Formula  Space group  System  Functional  Remark  Result
BaCa2CuSnSiO8  P3, #143  -  DFT-PBEsol  -  density of states within about 0.4 eV of the Fermi level 0.200 states/eV per atom; spin polarisation near the Fermi level -91.18 %; largest spin moment on one atom 0.644 μB
Hf4NbS8Te2  P3m1, #156  -  optB86b-vdW  -  density of states within about 0.4 eV of the Fermi level 0.318 states/eV per atom
Fe5CoRh2  I4/mmm, #139  -  DFT-PBEsol  -  density of states within about 0.4 eV of the Fermi level 0.814 states/eV per atom; spin polarisation near the Fermi level -47.85 %; largest spin moment on one atom 2.932 μB
TaTi3Si4C8  R3m  at 8 GPa  r²SCAN+SOC  -  density of states within about 0.4 eV of the Fermi level 0.161 states/eV per atom
VWS3Se  P3m1, #156  -  rVV10  -  density of states within about 0.4 eV of the Fermi level 0.275 states/eV per atom; spin polarisation near the Fermi level -36.71 %; shear modulus (Hill average) 31.83 GPa; Young's modulus (Hill average) 79.88 GPa; elastic constant C11 187.6 GPa; elastic constant C12 47.94 GPa
VSn2TaTe7Se  Pm, #6  -  r²SCAN-L  -  density of states within about 0.4 eV of the Fermi level 0.509 states/eV per atom
Ta2VSnSe8  P3m1, #156  uniaxially strained by -3% along [11-20], zero transverse strain  r²SCAN+rVV10  -  density of states within about 0.4 eV of the Fermi level 0.410 states/eV per atom; spin polarisation near the Fermi level 30.54 %; largest spin moment on one atom 1.445 μB; energy relative to the unstrained cell 8.290 meV/atom; uniaxial stress, positive in tension -4.112 GPa
TaMoRh2  P4/mmm  -  DFT-PBEsol  -  density of states within about 0.4 eV of the Fermi level 0.711 states/eV per atom
Co5Cu2Ag7  P4/mmm  -  DFT-PBEsol  -  density of states within about 0.4 eV of the Fermi level 1.011 states/eV per atom; spin polarisation near the Fermi level -72.41 %; largest spin moment on one atom 1.761 μB
GdAg2In  Pm-3m, #221  -  HISS  -  density of states within about 0.4 eV of the Fermi level 0.415 states/eV per atom; spin polarisation near the Fermi level 35.41 %; largest spin moment on one atom 7.606 μB
Co3Pt4Cu5  P3m1  +0.75% uniaxial strain along [11-20]  DFT-PBEsol  -  density of states within about 0.4 eV of the Fermi level 0.755 states/eV per atom; spin polarisation near the Fermi level -33.15 %; largest spin moment on one atom 1.836 μB; energy relative to the unstrained cell 0.636 meV/atom; uniaxial stress, positive in tension 2.061 GPa
CoAu2SnIn  P3m1, #156  alternating spin-up and spin-down (10-11) planes  DFT-r2SCAN  -  density of states within about 0.4 eV of the Fermi level 0.405 states/eV per atom; largest spin moment on one atom 1.508 μB
Ti15Al6Bi2As  Fmmm  on the lattice of Ti15In6Bi2As  r²SCAN+D3(BJ)+SOC  -  density of states within about 0.4 eV of the Fermi level 0.884 states/eV per atom
CrTa4ZrB6  P2/m, #10  -  optB86b-vdW  -  density of states within about 0.4 eV of the Fermi level 0.301 states/eV per atom
SnGe3Si10  R3m, #160  (0001) plane strained biaxially by -2%  DFT-r2SCAN  -  density of states within about 0.4 eV of the Fermi level 0.094 states/eV per atom; energy relative to the unstrained cell 11.29 meV/atom; mean in-plane stress, positive in tension -4.110 GPa
LaY2O4  Cmcm, #63  -  r²SCAN-L  doubtful: the average over energy may be far from the value at the Fermi level itself, and can even change the other way  density of states within about 0.4 eV of the Fermi level 0.236 states/eV per atom
Ta3IrNi3Si5  R3m  -  DFT-r2SCAN  -  density of states within about 0.4 eV of the Fermi level 0.383 states/eV per atom
Zr3TaC2  P-3m1, #164  -  HSEsol+SOC  -  density of states within about 0.4 eV of the Fermi level 0.535 states/eV per atom
ZrTiMo2Si2  Pmn21  -  vdW-DF-cx  -  density of states within about 0.4 eV of the Fermi level 0.518 states/eV per atom
SrCa2Pt9  R-3m, #166  fixed SrCa2Ni9 cell  WC  -  density of states within about 0.4 eV of the Fermi level 0.427 states/eV per atom
NbWZr2S8  P3m1, #156  P = 0.5 GPa  rVV10  -  density of states within about 0.4 eV of the Fermi level 0.362 states/eV per atom
Ca7Sb3O2  I4/mmm, #139  -  DFT-PBEsol  -  density of states within about 0.4 eV of the Fermi level 0.417 states/eV per atom; shear modulus (Hill average) 28.87 GPa; Young's modulus (Hill average) 73.06 GPa; elastic constant C11 101.0 GPa; elastic constant C12 36.31 GPa; elastic constant C13 39.33 GPa
IrAl2BiO8  Cmmm  on the lattice of IrIn2BiO8  DFT (LDA)  -  density of states within about 0.4 eV of the Fermi level 0.385 states/eV per atom; spin polarisation near the Fermi level -1.52 %; largest spin moment on one atom 0.593 μB
Co2Sn3Pb  Pn-3m, #224  -  DFT (LDA)  doubtful  density of states within about 0.4 eV of the Fermi level 0.715 states/eV per atom